First-principles data

crystal; symmetry; theory; softest optical mode frequency at q = 0 (negative if unstable) [cm⁻¹]
Cu2GaPd4Y; R-3m; PET-OMAD-S (machine-learned potential); 66.16
AuPSr; I-4m2; PET-OMat-S (machine-learned potential); 56.38
BiCa3Na3Sb2; P-62m; PET-OMat-S (machine-learned potential); 63.65
ordered Ta2Al0.5Ga0.5; Cmmm; PET-OMat-S (machine-learned potential); 65.58
ZrRh4Ga3; R-3m; PET-MAD-S 1.6 (machine-learned potential); 89.14
K2PdS2; Pbam; DFT-PBEsol; 48.29
CuO3Os; R-3; DFT-PBEsol; -178.2
Cu2Pd6Zn; Fmmm; DFT-PBEsol; 108.8